Calculated properties

DD-PBE0 on HSE06 geometries run on Ge, phosphorus–vacancy defect pair (PGe–VGe), at the measured lattice, charge 0, spin 1/2, about Cs symmetry, nucleus: P with 3 Ge at 2.38 Å, part of the defect, 3.75 Å from the atom with the most spin (remark: probably depends on the cell's size; sensitive to the k-mesh) finished: local spin population from Voronoi analysis = 0.006 electrons
HSE06 run on m-HfO2, barium–fluorine defect pair (Ba(Hf)–F(i)), charge 0, spin 1/2, about C1 symmetry, nucleus: F with 3 Hf at 2.17 to 2.66 Å, 2 O at 2.27 to 2.37 Å and 1 Ba at 2.40 Å, part of the defect, 3.02 Å from the atom with the most spin (remark: a lower, rearranged state exists) finished: local spin population from Voronoi analysis = 0.001 electrons
r²SCAN on HSE06 geometries run on 4H-SiC, boron–fluorine defect pair (BSi–FC), 4H polytype, charge +1, spin 1/2, on the hexagonal site of Si and the quasi-cubic site of C, about C1 symmetry, nucleus: F with 2 Si at 1.83 to 1.85 Å, part of the defect, 2.57 Å from the atom with the most spin (remark: this charge is never the stable one) finished: local spin population from Voronoi analysis = 0.104 electrons
r²SCAN on HSE06 geometries run on tetragonal HfSiO4 (space group #141), boron–fluorine defect pair (BSi–FO), charge +1, spin 1/2, about Cs symmetry, nucleus: O with 1 Si at 1.63 Å and 2 Hf at 2.09 to 2.34 Å, 2.85 Å from the atom with the most spin, mean of 2 alike finished: local spin population from Voronoi analysis = 0.027 electrons